| crystal | system | theory | remark | (+2/0) charge transition level above the VBM of amorphous InGaZnO₄ [eV] |
|---|---|---|---|---|
| O vacancy in the vicinity of the a-InGaZnO₄/a-SiO₂ interface | 0.1 Å into the amorphous SiO2 from interface 2 | HSE06 hybrid DFT | one site in one model; a nearby site is lower; a lower state of another sort isn't counted; this method missed its lab check | 1.96 |